At the PBEsol on r²SCAN+rVV10 geometries level, an unsupported 8-cation-layer (011) slab cleaved from ferroelectric o-Hf0.5Zr0.5O2 (Pca21) (polar c axis, layer-by-layer Hf/Zr ordering, OH⁻ and H⁺ adsorbed on the positive and negative faces respectively, each at 1 per 37 Å²) (remark: not checked against measurements; sensitive to the arrangement of H) shows a vacuum level offset ΔE_vac (positive polar face minus negative polar face) of 1.10 eV. According to PBEsol on r²SCAN+rVV10 geometries, an unsupported 8-cation-layer (011) slab cleaved from ferroelectric o-ZrO2 (Pca21) (c as the polar axis, negative surface decorated with H⁺ and positive surface with OH⁻, 1 of each per 1×2 cell of area 76 Å²) (remark: not checked against measurements; sensitive to the arrangement of H) has a vacuum level offset ΔE_vac (positive polar face minus negative polar face) of -0.09 eV. At the r²SCAN+rVV10 level, an unsupported 6-cation-layer (001) slab cleaved from ferroelectric o-HfO2 (Pca21) (polar axis c, each side gains 3 H2O for every 26 Å² cell, face names follow the film's polarization when cut) (remark: not checked against measurements; the film left that phase as it relaxed, and what it became depends on the search; some molecules are loosely bound and turn easily; sensitive to the arrangement of H) shows a vacuum level offset ΔE_vac (positive polar face minus negative polar face) of -1.28 eV.